Simulation summary

Within ωB97M-V//ωB97X-D3(BJ), the gas-phase dissociative electron attachment e⁻ + Se(NEtMe)2 → Se(NEtMe)⁻ + NEtMe (remark: not checked against measurements) is found to have a thermochemical threshold E_th(0 K) of 0.30 eV.
NbN (Fm-3m, cubic) (under a constant hydrostatic pressure of 8 GPa, in tension along [111], other stresses relaxed, stress and strain counted from the hydrostatic state) was studied in r2SCAN (remark: in r2SCAN the structure is unstable, or nearly so, even before it's strained), where its transverse strain perpendicular to the loading direction and to [1-10] at 1% tensile strain equals -0.4 %, its transverse strain perpendicular to the loading direction and to [1-10] at 2.5% tensile strain equals -1.0 %, its transverse strain perpendicular to the loading direction and to [1-10] at 5% tensile strain equals -1.9 %, its transverse strain perpendicular to the loading direction and to [1-10] at 7.5% tensile strain equals -2.8 %, its transverse strain perpendicular to the loading direction and to [1-10] at 10% tensile strain equals -3.7 % and its transverse strain perpendicular to the loading direction and to [1-10] at 10.6% tensile strain equals -4.0 %.
B3-type AlN with cation-site occupancies of 8.33% Be and 8.33% Sn (stress-free, one quasi-random Al40Be4Sn4N48 cell) was studied in LDA (remark: not checked against measurements), where its lattice parameter a equals 4.358 Å.
Within HSE06 on r²SCAN geometries, a Zn atom (bonded to 4 O; 3.60 Å from the defect) at an O vacancy (charge 0; the missing O was bonded to 2 Ga and 1 Zn; nearest metals Ga at 1.3 Å, Ga at 1.5 Å, Zn at 2.6 Å, Zn at 3.1 Å and Zn at 3.1 Å) in amorphous ternary oxide containing gallium and zinc in a mole ratio of 1 to 5 (remark: such values missed their lab check; a learned potential made the glass) is found to have a C_Q (e²qQ/h) of ⁶⁷Zn of 22.2 MHz.
Within r²SCAN+rVV10//rev-vdW-DF2, CH3 adsorbed on Ir(211) precovered with 1.6 (MeCp) per nm² (1.82 nm² cell) (remark: the same calculation in rev-vdW-DF2 missed its lab check on clean surfaces; the clean surface's cell may differ in width) is found to have a weakening of adsorption relative to the clean surface (positive if weaker) of 0.11 eV.
An O atom (bonded to 2 In and 1 Ga; 3.98 Å from the defect) at interstitial H (charge -1; as H on metal; nearest metals In at 1.8 Å, In at 2.0 Å, In at 3.0 Å, In at 3.4 Å and Ga at 3.5 Å) in amorphous ternary oxide containing indium and gallium in a mole ratio of 2 to 1 was studied in LAK on r²SCAN geometries (remark: such values missed their lab check; a learned potential made the glass; usually not the lowest form at this charge; includes a lasting rearrangement of the glass), where its ¹⁷O NMR quadrupolar coupling parameter C_Q equals 5.39 MHz.
Within HSE06, an added O atom (bonded to 1 Si at 1.63 Å; 0.7 Å into the amorphous SiO2 from the interface) at a Si dangling bond (backed by two N and one O) with added O (charge 0; spin moment 1 μB; at the interface) in a stack of SiO2 on Si3N4 (remark: one small model of the interface; a lower structure may be missing) is found to have an IAO partial charge on O in the ground state of -0.52 e.
A surface O atom (bonded to 2 Hf; level with the adsorbate-free surface's top heavy atom) beside intact adsorbed B2H6 on bare, unpassivated (001) surface of the monoclinic polymorph of HfO2 (coverage 0.95 per nm²) was studied in r²SCAN+rVV10 (remark: the surface is metastable, as it has a lower form; at best metastable, as a reacted form is lower; a bond of the surface opens), where its length of the shortest oxygen–hafnium bond equals 1.95 Å and its distance from O to its farthest bonded Hf neighbor equals 2.04 Å.
the surface reaction Co(CH2CHCH2)(CO)3_ad → Co(CH2CHCH)(CO)3_ad + H_ad on Si-terminated CoSi2(111) in the presence of 6.1 coadsorbed I per nm² (1.49 nm² cell) was studied in harmonic transition-state theory on optB88-vdW//rev-vdW-DF2 (remark: the same calculation in rev-vdW-DF2 missed its lab check on clean surfaces' barriers; the barrier may be far too high, as the path may not begin at the reactant's lowest pose; the layer rearranges into a higher form than its reference, and a lower one may exist; the search may have missed a lower arrangement of the layer; may be too fast, as any rise to the separated fragments isn't counted), where its log₁₀ of the forward rate constant k_f (s⁻¹) at 200 °C equals -5.3, its log₁₀ of the forward rate constant k_f (s⁻¹) at 300 °C equals -2.2, its log₁₀ of the forward rate constant k_f (s⁻¹) at 400 °C equals 0.0 and its log10 of the probability of reaction per impinging gas molecule at 300 °C, provided the layer does not block it equals -14.6.
Within RPBE, the In_Ta-Vac_Ta associate in bcc Ta (in the lowest form on its migration path) (remark: a rival form or path lies close; the same calculation in PBEsol missed its lab check) is found to have a lowest eigenvalue of the elastic dipole tensor (positive for lattice expansion) of -6.6 eV, an intermediate eigenvalue of the elastic dipole tensor (positive for lattice expansion) of -5.1 eV and a largest principal value of the elastic dipole tensor (positive for lattice expansion) of -5.1 eV.
Within r²SCAN+rVV10, an N atom (in H3N2; bonded to 2 H and N, and to Ag of the surface) of the adsorbed product of the step N2H4 → NHNH2* + H* (N2H4 dissociates at a bond to H) on bare Ag(111) (coverage 0.87 per nm²) (remark: the product may have lower forms) is found to have an interatomic distance between bonded N and H atoms of 1.02 Å, a d_N-N of 1.45 Å, an adsorbate–substrate bond distance d(N–Ag) of 2.33 Å and a height along the surface normal, measured from the adsorbate-free slab's topmost heavy atom of 2.1 Å.
Within LAK + Landauer transport, Mo on the Ni site at the Σ3 (111)[1-10] symmetric tilt grain boundary of CsCl-type NiAl (1.76 solute atoms per nm²) (remark: the same calculation in r2SCAN missed its lab check on pure metals' clean boundaries; may not be converged) is found to have a solute contribution to the specific grain boundary resistance of 0.32 fΩ m², an AR of 1.04 fΩ m², an electron reflection coefficient R (mean) of 52.8 % and an areal Landauer conductance of 0.5086 ×10¹⁵ S/m².